Calculated properties

With optB88-vdW, we obtain for ScBi2FeO6 (R3) (+1.5% uniaxial strain along [0001]) (remark: not the ground state) a magnetic moment of 0.5 μB per atom.
Calculations on BaSrZr2O6 (P4/mmm) with revPBE yield a calculated band gap of 3.2 eV.
Calculations on LaCo₃Ni₂In (P6₃/mmc, No. 194) with DFT-PBE yield a maximum local spin moment of 1.400 μ_B.
With PET-OMat-S (machine-learned potential), we obtain for AsSb (P4/mmm, No. 123) (remark: without LO-TO splitting) a highest optical phonon frequency at Γ of 75 1/cm.
With RPBE, we obtain for TaN (P6₃/mmc, No. 194) (-1.5% biaxial (11-20) strain at constant perpendicular cell length) a calculated band gap of 0.0 eV. In experiments on unstrained TaN (ε, hexagonal B35), the band gap is 0 eV (a metal, no gap).
Calculations on Ga₂AlPAs₂ (P3m1, No. 156) (-0.5% (0001) biaxial strain) with GFN1-xTB (tight binding) yield a cell volume per atom of 23 Å³ per atom.
With DFT-PBEsol, we obtain for Cd₂BeS₂Se (Imm2, No. 44) a formation energy per atom of -0.7 eV atom⁻¹.
Calculations on Mg2AsCl (R3m) (at 2 GPa) with DFT-PBE yield a softest optical mode frequency at q = 0 (negative if unstable) of 60.32 1/cm.
Calculations on PdPt₂NiSi₄ (Pm, No. 6) (4 GPa) with PBEsol+SOC yield a calculated band gap of 0.0 eV.
With DFT-PBEsol, we obtain for MoNi₃ (Pmmn, No. 59) a cell parameter a of 4.179 Å, a length of lattice vector b of 4.964 Å, a c lattice constant of 4.405 Å, a mass density of 9.886 g/cm^3, an average nearest-neighbor distance of 2.475 Å and a shortest center-to-vertex distance in the Ni coordination polyhedron of 2.468 Å. When it is measured, a = 5.06 Å (oP8, on the paper's own axes).
Calculations on AlSb (I-4m2, No. 119) with PET-OMAD-S (machine-learned potential) yield an energy relative to zinc blende of 163.1 meV atom⁻¹.
With rVV10, we obtain for Co₂NiIn (I4/mmm, No. 139) (+1.2% (001) biaxial strain) a magnetic moment of 0.8 μB per atom.
Calculations on TiZnGa₂ (P4/mmm, No. 123) with PET-OMat-S (machine-learned potential) yield a cell volume per atom of 15 Å³ per atom.
Calculations on CoPdNi₂Si₈ (Cm, No. 8) (+0.8% (001) biaxial strain) with DFT (r2SCAN) yield an average DOS within approximately ±0.4 eV of the Fermi level of 0.188 states/eV per atom, an energy relative to the unstrained structure of 0.956 meV atom⁻¹ and an average in-plane normal stress (+ tensile, − compressive) of 1.587 GPa.
With PBE+D3(BJ), we obtain for Se (P3₁21, No. 152) (+4.5% biaxial (0001) strain at constant perpendicular cell length) an energy relative to the unstrained structure of 10.58 meV atom⁻¹ and an average in-plane normal stress (+ tensile, − compressive) of 1.377 GPa.
With PET-OMAD-S (machine-learned potential), we obtain for rhombohedral KNbO3 (R3m) (-0.8% biaxial strain in the (0001) plane) an energy relative to the unstrained structure of 1.392 meV atom⁻¹ and an average in-plane normal stress (+ tensile, − compressive) of -2.222 GPa.